Computed values

PBEsol gives cubic zinc diselenide in Pa-3, #205 (cell parameters taken from CdSe2) a C11 of 13.20 GPa, a C12 of 30.70 GPa and a C44 of 28.95 GPa.
MACE-MPA-0 (machine-learned potential) gives tetragonal IrAl2 in I4/mmm, #139 (remark: doubtful: the cell is unstable against strain in DFT) a C11 of 111.4 GPa, a C12 of 204.0 GPa, a C13 of 119.4 GPa, a C33 of 435.8 GPa and a C44 of 141.0 GPa.
SevenNet-0 (machine-learned potential) gives tetragonal PbLaAlO4 in I4mm, #107 a C11 of 207.3 GPa, a C12 of 86.52 GPa, a C13 of 96.29 GPa, a C33 of 153.0 GPa and a C44 of -23.68 GPa.
MACE-MPA-0 (machine-learned potential) gives LiBiHf2O6 in R3 a C11 of 154.0 GPa, a C12 of 75.77 GPa, a C13 of 44.32 GPa, a C33 of 151.3 GPa and a C44 of 10.64 GPa.
SevenNet-l3i5 (machine-learned potential) predicts that hexagonal Cr3TlTe3 in P63/m, #176 has a C11 of 12.36 GPa, a C12 of 24.06 GPa, a C13 of 7.55 GPa, a C33 of 70.13 GPa and a C44 of 1.19 GPa.
SevenNet-l3i5 (machine-learned potential) predicts that rhombohedral hafnium germanate in R-3m, #166 has a C11 of 291.8 GPa, a C12 of 184.6 GPa, a C13 of 199.3 GPa, a C33 of 230.4 GPa and a C44 of 167.6 GPa.
SevenNet-0+D3(BJ) (machine-learned potential) gives ZnSnO2 in P4mm (remark: doubtful: it relaxed to a cell whose proportions differ from the given one's by over 8%) a C11 of 82.10 GPa, a C12 of 61.22 GPa, a C13 of 8.38 GPa, a C33 of 34.28 GPa and a C44 of -3.62 GPa.
SevenNet-0 (machine-learned potential) gives tetragonal WAs in I41md, #109 a C11 of 215.7 GPa, a C12 of 231.0 GPa, a C13 of 186.8 GPa, a C33 of 195.5 GPa and a C44 of 11.08 GPa.
PET-OMat-S (machine-learned potential) gives trigonal LiCuB2Si2 in P-3m1, #164 a C11 of -188.4 GPa, a C12 of 592.5 GPa, a C13 of 15.77 GPa, a C33 of 88.38 GPa and a C44 of -273.9 GPa.
r2SCAN gives NaNbS3 in R3c (remark: doubtful: the cell is unstable against strain in DFT) a C11 of 85.67 GPa, a C12 of 45.92 GPa, a C13 of 31.89 GPa, a C33 of 62.36 GPa and a C44 of 0.12 GPa.
PET-OMat-S (machine-learned potential) predicts that hexagonal Cs2YAsSe in P-6m2, #187 (remark: doubtful: it relaxed to a cell whose proportions differ from the given one's by over 8%) has a C11 of 31.88 GPa, a C12 of 29.87 GPa, a C13 of 1.10 GPa, a C33 of 22.06 GPa and a C44 of -0.80 GPa.
PET-OMat-S (machine-learned potential) gives hexagonal Pt2Cu3 in P63/mmc, #194 (remark: doubtful: the cell is unstable against strain in DFT) a C11 of 102.6 GPa, a C12 of 131.5 GPa, a C13 of 124.3 GPa, a C33 of 223.8 GPa and a C44 of 44.34 GPa.